An In atom (neighbours O at 2.13, 2.13, 2.21, 2.21 and 2.26 Å; nearest metal Zn at 3.11 Å; 4.39 Å from the defect) at an O vacancy holding two H (charge +1; as H2; the missing O was bonded to 2 In and 1 Ga; nearest metals In at 2.1 Å, Ga at 2.3 Å, In at 3.0 Å, Ga at 3.7 Å and Ga at 3.8 Å) in InGaZnO4 with an amorphous structure was studied in LAK on r²SCAN geometries (remark: not checked against measurements; a learned potential made the glass; it may ionize in a larger cell; the isotropic part lacks core polarization; this form is never the stable one in HSE06), where its a_iso(¹¹⁵In) equals 84.0 MHz, its principal ¹¹⁵In hyperfine coupling constant of least magnitude equals 84.0 MHz, its intermediate-magnitude principal value of the ¹¹⁵In hyperfine tensor equals 84.0 MHz and its largest-magnitude principal value of the ¹¹⁵In hyperfine tensor equals 85.0 MHz.